Computed values

With HSE06@PBE, we obtain for ZnSnO₃ (0 0 1) (space group C2/m) (7.7 Å thick layer) an EA of 5.93 eV.

Calculations on a 2D sheet of MoSeTe (space group P-3m1) (layer number N = 1) with DFT (LDA) yield a hole eff. mass (directional harmonic avg.) of 0.811 m_e.

Calculations on the Hg_Ga defect (next to 1 As and 3 Sb) in Ga₃PAsSb (space group P3m1) (1 out of 12) with DFT (PBE) yield an average DOS within approximately ±0.4 eV of the Fermi level of 0.095 states/eV per atom.

With AM05, we obtain for C49 ZrSi₂ (0 0 1) (7.4 Å thick layer) an average DOS within approximately ±0.2 eV of the Fermi level of 0.408 states/eV per atom.